DFT results

ordered Mg0.25Cd0.25Zn0.5Te (space group Cm)
functional: MACE-MPA-0 (machine-learned potential)
volume per atom: 33 Å^3/atom

As2In6P3Sb (space group P-4m2), ε_[110] = -1.2%, uniaxial
functional: GFN1-xTB (tight binding)
volume per atom: 28 Å^3/atom

PbSe5Sn4 (space group I4/mmm), ε_[100] = +2.25%, uniaxial
functional: vdW-DF-C09
volume per atom: 28 Å^3/atom

ordered Zr0.5Ti0.5O2 (space group R-3m), external pressure of 6 GPa
functional: PET-OMAD-S (machine-learned potential)
volume per atom: 10 Å^3/atom